* cubic diamond (C), O_C-V_C, charge 0, spin 1, about C3v symmetry, nucleus: O with 3 C at 1.53 Å, part of the defect, 2.73 Å from the atom with the most spin: r2SCAN on HSE06 geometries CQ(¹⁷O) 13.1 MHz, spin density integrated over the atom's Voronoi cell 0.010 electrons
* rutile (TiO2), W_Ti defect, charge +1, spin 1/2, about D2h symmetry, nucleus: O with 2 Ti at 1.96 to 2.00 Å and 1 W at 1.98 Å, 1.98 Å from the atom with the most spin, mean of 4 alike: DD-PBE0 on HSE06 geometries (remark: the sign means little, as η is near 1) CQ(¹⁷O) -1.57 MHz
* alpha-quartz SiO2, Au_Si defect, charge 0, spin 1/2, about C1 symmetry, nucleus: O with 2 Si at 1.61 to 1.62 Å, 6.05 Å from the atom with the most spin: r2SCAN on HSE06 geometries CQ(¹⁷O) -4.53 MHz, spin density integrated over the atom's Voronoi cell 0.032 electrons
* B4 ZnO, Pt_Zn defect, charge +1, spin 1/2, about Cs symmetry, nucleus: O with 4 Zn at 1.97 to 1.98 Å, 5.2 Å from the atom with the most spin, mean of 2 alike: HSE CQ(¹⁷O) 0.15 MHz, EFG asymmetry (Vxx − Vyy)/Vzz 0.69, spin density integrated over the atom's Voronoi cell 0.006 electrons, local p-channel spin population (PAW-sphere projection) 0.005 electrons
* 4H-SiC [P63mc, hexagonal], Cl_C-O_i, 4H polytype, charge 0, spin 1/2, on the quasi-cubic site of C, about Cs symmetry, nucleus: O with 3 Si at 1.68 to 1.99 Å, part of the defect, 3.91 Å from the atom with the most spin: r2SCAN on HSE06 geometries CQ(¹⁷O) 4.74 MHz, spin density integrated over the atom's Voronoi cell 0.001 electrons
* m-HfO2, La_Hf defect, charge +1, spin 1, about C1 symmetry, nucleus: O with 3 Hf at 2.08 to 2.25 Å and 1 O at 2.29 Å, 2.29 Å from the atom with the most spin: r2SCAN on HSE06 geometries (remark: a lower, rearranged state exists) CQ(¹⁷O) -6.31 MHz, spin density integrated over the atom's Voronoi cell 0.399 electrons
* cassiterite (SnO2), V_Sn-H_i, charge -2, spin 1/2, about C1 symmetry, nucleus: O with 2 Sn at 2.07 to 2.10 Å, with the most spin: r2SCAN on HSE06 geometries CQ(¹⁷O) -12.9 MHz, spin density integrated over the atom's Voronoi cell 0.845 electrons
* monoclinic InGaZnO4 (indium gallium zinc oxide) [P2/m, monoclinic], W_In-V_Ga, Ga and Zn ordered in rows, charge +1, spin 1/2, on the In site with 6 O at a mean 2.19 Å, about C1 symmetry, nucleus: O with 2 Ga at 1.90 to 1.91 Å and 1 Zn at 2.00 Å, 2.61 Å from the atom with the most spin: r2SCAN on HSE06 geometries (remark: not fully relaxed) CQ(¹⁷O) 4.59 MHz, spin density integrated over the atom's Voronoi cell 0.039 electrons
* bixbyite In2O3 [Ia-3, cubic], Mg_In-V_O, charge +2, spin 1/2, on the In site with 6 O at a mean 2.19 Å, about C1 symmetry, nucleus: O with 1 Mg at 2.03 Å and 3 In at 2.19 to 2.36 Å, 2.44 Å from the atom with the most spin: r2SCAN on HSE06 geometries CQ(¹⁷O) -4.69 MHz, spin density integrated over the atom's Voronoi cell 0.318 electrons
* rock salt MgO, V_Mg-V_Mg, charge -2, spin 1, about D2h symmetry, nucleus: O with 5 Mg at 2.01 to 2.06 Å, 3.16 Å from the atom with the most spin, mean of 4 alike: r2SCAN on HSE06 geometries CQ(¹⁷O) 0.60 MHz, spin density integrated over the atom's Voronoi cell 0.051 electrons
* corundum (Al2O3), C_Al defect, charge +3, spin 1, about C1 symmetry, nucleus: O with 4 Al at 1.87 to 2.06 Å, 2.44 Å from the atom with the most spin: r2SCAN on HSE06 geometries (remark: the sign means little, as η is near 1) CQ(¹⁷O) -1.39 MHz
* monoclinic ZrO2 [P21/c, monoclinic], C_O-V_O, charge +1, spin 1/2, on the O site with 4 Zr at a mean 2.21 Å and the O site with 3 Zr at a mean 2.09 Å, about C1 symmetry, nucleus: O with 3 Zr at 2.03 to 2.19 Å, 3.05 Å from the atom with the most spin: r2SCAN on HSE06 geometries (remark: this charge is never the stable one) CQ(¹⁷O) 0.58 MHz, spin density integrated over the atom's Voronoi cell 0.025 electrons
* hexagonal La2O3, V_O-V_O, charge -3, spin 3/2, on the O site with 4 La at a mean 2.39 Å and the O site with 4 La at a mean 2.39 Å, about C2h symmetry, nucleus: O with 4 La at 2.33 to 2.44 Å, 4.6 Å from the atom with the most spin, mean of 4 alike: r2SCAN on HSE06 geometries (remark: the ground state is unsure; the sign means little, as η is near 1) CQ(¹⁷O) 0.69 MHz
* tetragonal HfSiO4 [I41/amd, tetragonal], F_O defect, charge 0, spin 1/2, about Cs symmetry, nucleus: O with 1 Si at 1.61 Å and 2 Hf at 2.17 Å, 1.61 Å from the atom with the most spin: PBEsol on HSE06 geometries (remark: this charge is never the stable one; the sign means little, as η is near 1) CQ(¹⁷O) 2.51 MHz
* diamond cubic Si [Fd-3m], vacancy of Si next to interstitial O, charge -1, spin 1/2, about C2v symmetry, nucleus: O with 2 Si at 1.68 Å, part of the defect, 3.05 Å from the atom with the most spin: r2SCAN on HSE06 geometries CQ(¹⁷O) -6.62 MHz, spin density integrated over the atom's Voronoi cell 0.025 electrons
* C-type Y2O3, V_Y defect, charge +2, spin 3/2, on the Y site with 6 O at a mean 2.28 Å, about C2 symmetry, nucleus: O with 1 O at 1.32 Å and 2 Y at 2.57 to 2.62 Å, 3.67 Å from the atom with the most spin, mean of 2 alike: HSE (remark: the state is in doubt; the ground state is unsure; the sign means little, as η is near 1) CQ(¹⁷O) 15.0 MHz, EFG asymmetry (Vxx − Vyy)/Vzz 0.93
* monoclinic HfZrO4 (hafnium zirconium oxide) [Pc, monoclinic], Al_Zr defect, polar orthorhombic phase, Hf and Zr in alternate (001) planes, charge +1, spin 1, about C1 symmetry, nucleus: O with 1 Al at 2.03 Å and 2 Hf at 2.17 to 2.32 Å, with the most spin, mean of 2 alike: r2SCAN on HSE06 geometries (remark: a lower, rearranged state exists) CQ(¹⁷O) -11.8 MHz, spin density integrated over the atom's Voronoi cell 0.737 electrons